With r2SCAN+SOC, we obtain for BaPdO$_{3}$ (P6$_{3}$mc) an undoped Seebeck coefficient at 900 K in the density-of-states scattering model of 409 μV/K.